Calculated properties

With r2SCAN, we obtain for Pb2BiNbO6 in #123 (at 4 GPa) a volumetric strain of -2.929 %. With PBEsol, we obtain for SnTiO3 in Amm2 (at 5 GPa) a volumetric strain of -4.011 %. With PBE, we obtain for HfTaC2 in #123 (at 10 GPa) a volumetric strain of -3.262 %. Calculations on YCl3 in P63/m (at 1 GPa) with r2SCAN yield a volumetric strain of -3.100 %.